Calculated properties

Formula  Symmetry  System  Theory  Remark  Result
Nb5Ti  C2/m  -  PET-OMAD-S (machine-learned potential)  -  lowest optical phonon at the zone centre (negative if imaginary) 99.59 cm⁻¹
tialite (TiAl2O5)  -  -2% uniaxial strain along [001]  DFT-HSE06  -  calculated smallest direct gap 4.958 eV
Be3MgTe4  P-43m  -  DFT-PBEsol  -  static dielectric constant 8.9
PtTiSi  P-62m  -  DFT-HSE06  doubtful: it includes the strain energy of another functional's geometry  formation energy -1.09 eV/atom
Mg2InHf3Ir6  Immm  -  DFT-PBEsol  -  formation energy -0.71 eV/atom
Ag2SiSe2Te  Cmc2_1  -  DFT-r2SCAN  -  formation energy -0.25 eV/atom
NiIr2  P-3m1  +2% uniaxial strain along [11-20], other dimensions held  HISS  -  net magnetic moment 0.35 μB/atom
Al3NiTi2  P3m1  on the lattice of Ti2AgAl3  DFT-HSE06  -  density of states within about 0.2 eV of the Fermi level 0.482 states/eV per atom